At the r2SCAN level, a substitutional tin impurity at the arsenic site in BaZrAs2O8 (C2/m, #12) (1 in 8) shows a net μ_spin per cell of 1 μ_B and a maximum site-projected spin moment of 0.770 μ_B.